HISS predicts that Br3LiSn(010) surface [P2_1/m] (8.6 Å thin film) has a calculated Eg^dir of 4.291 eV.